| Formula | Symmetry | Case | Theory | Remark | Result |
|---|---|---|---|---|---|
| W2VReS8 | Imm2 | neutral H interstitial, 24-atom cell, from the pure elements | DFT (PBEsol) | doubtful: it includes the strain energy of another functional's geometry | formation energy E_f 1.25 eV |
| RuIr3Co3 | P63/m | neutral Ru vacancy, 28-atom cell | DFT (r2SCAN) | doubtful | net magnetic moment of the simulation cell (spin only) 28.15 Bohr magnetons |
| YRh2Zn3 | P6/mmm | Li substituting for Zn, 1 in 18 | PET-OMat-S (machine-learned potential) | - | ΔE_sub 0.46 eV |
| Nb2VW | Fm-3m | (110) surface plane, 9.0-Å-thick slab | r2SCAN+SOC | - | E_vac − E_F 4.64 eV |